DFT results

Calculations on indium and tantalum co-doped o-Hf₀.₅Zr₀.₅O₂ (Pbcn), dopant contents 6.25% In and 6.25% Ta of cation sites (stress-free, one quasi-random Hf14Zr14In2Ta2O64 cell) with GGA-PBEsol (remark: not checked against measurements) yield an energy relative to the polar Pca21 phase of 64.7 meV per formula unit.

Calculations on dissociative electron capture by gaseous RuO₃F to give RuO₂F + O⁻ with ωB97M-V//ωB97X-D3(BJ) (remark: not checked against measurements; unsure, as CCSD(T) disagrees) yield a thermochemical threshold energy at 0 K of 1.39 eV.